First-principles data

Task: estimate the HSE06 ΔSCF on r2SCAN geometries result for a S_O center in GaInO4Zn (space group P2/m) (Ga and Zn ordered in rows, charge 0, on the O site with 1 Ga at 1.94 Å and 3 In at 2.21 to 2.23 Å, atom: O with 2 Ga at 1.92 to 1.93 Å and 2 Zn at 2.03 Å, 4.2 Å from the defect) (remark: such values missed their lab check).
Answer: O 1s BE shift referenced to the same crystallographic site in the pristine host 0.28 eV and O 1s core-level shift with respect to the site-averaged pristine bulk value 0.34 eV